When Ti₂Ni₁₂AlGa (I4/mmm) is calculated with WC, the density of states within about 0.4 eV of the Fermi energy is 0.806 states/eV per atom.